DFT (r2SCAN) gives GaNbO4 in C2/m (at 600 K) a median mean free path of heat carriers of 18 nm, a median phonon group velocity (heat-carrying modes) of 3.3 km s⁻¹ and a median relaxation time τ of the heat carriers of 4.4 ps. DFT (r2SCAN) predicts that NdO8RbW2 in #15 (for T = 300 K) has a median mean free path of heat carriers of 19 nm, a median phonon group velocity (heat-carrying modes) of 2.2 km s⁻¹ and a median relaxation time τ of the heat carriers of 8.1 ps.